First-principles data

Ba₂Cu₆O₁₃Sr₂Y₂ (Fmm2, #42) was studied in DFT-r2SCAN, where its distance to the next valence band of its spin equals 0.11 eV.
Within DFT-r2SCAN, MoRh₃Zn₂ (P4/mmm, #123) is found to have an interband ε2 (0.5 eV) of 57, an interband ε2 (0.75 eV) of 43, an interband ε2 (1 eV) of 39, an interband ε2 (1.25 eV) of 32, an interband ε2 (1.5 eV) of 33 and an interband ε2 (2 eV) of 27.
Within r²SCAN+rVV10, CsRb2CaCl5 (Immm) is found to have a calculated band gap of 5.26 eV.
Within r²SCAN+rVV10, Ba₂Np₃S₈ (C2/m, #12) is found to have an electron mass (along c) of 5.1 m_e and an electron mass (along b) of 17 m_e.
Within DFT-r2SCAN, PtGaAl4 (I41/amd) is found to have a calculated band gap of 0.00 eV.
Within DFT-r2SCAN, EuCm3(PO4)4 (Cm) is found to have an effective density of valence states at 300 K of 1.3e+21 per cm³, a distance to the next valence band of its spin of 0.00 eV and a distance to the valence top of the other spin of 0.09 eV.
AgBaGaGe₂ (I-4m2, #119) was studied in DFT-r2SCAN, where its absorption of a small sphere in water (400 to 700 nm) equals 13 μm²/μm³ and its absorption of a small sphere in water (700 to 1350 nm) equals 6.2 μm²/μm³.
Within r²SCAN+rVV10, CaNi (P63/mmc) is found to have a states at the Fermi level per eV per atom of its element (Ca 3d) of 0.38 and a states at the Fermi level per eV per atom of its element (Ni 3d) of 0.60.
vonsenite (BFe₃O₅) was studied in r²SCAN+U, where its electrons per atom (filled shells, Fe 3d) equals 6.0, its band centre from the valence band top (filled shells, Fe 3d) equals -4.49 eV, its electrons per atom (filled shells, B 2p) equals 1.0, its band centre from the valence band top (filled shells, B 2p) equals -6.35 eV, its electrons per atom (filled shells, O 2p) equals 5.1 and its band centre from the valence band top (filled shells, O 2p) equals -4.59 eV.
Within DFT-r2SCAN, Ge₂O₃S₂Sr (P2₁/c, #14) is found to have an elastic constant (C46) of 0.5 GPa.
Cd₄F₁₀Li (C2/m, #12) was studied in DFT-HSE06, where its calculated least direct gap equals 3.52 eV.
Ag₃In₉Sr (C2/m, #12) was studied in DFT-r2SCAN (remark: metallic, and in good metals electrons carry most of the heat), where its bulk over shear modulus equals 6.90, its longitudinal sound speed equals 2.81 km/s, its transverse sound speed equals 0.98 km/s, its mean sound speed equals 1.12 km/s, its Debye temperature equals 115 K and its minimum lattice thermal conductivity equals 0.32 W/(m K).
Within DFT-r2SCAN, the Mössbauer signal from 119Sn nuclei in Ac₂MgS₆Sn (P2₁/c, #14) is found to have an isomer shift against CaSnO3 or SnO2 (Sn) of 1.08 mm/s, a quadrupole splitting (Sn) of -0.51 mm/s, a field gradient Vzz (Sn) of 6.14 ×10²¹ V/m² and a field gradient's asymmetry (Sn) of 0.18.
Within DFT-r2SCAN, Fe₂Pt₆Rh (C2/m, #12) is found to have a formation energy of -0.20 eV per atom.
BCs₂HO₂ (Cmc2₁, #36) was studied in r²SCAN shifted to the HSE06 gap, where its refractive index at 589 nm (along a) equals 1.72, its refractive index at 589 nm (along b) equals 1.69 and its refractive index at 589 nm (along c) equals 1.69.
Within DFT-r2SCAN, GdAl3 (R-3m) is found to have a bulk modulus of 73 GPa.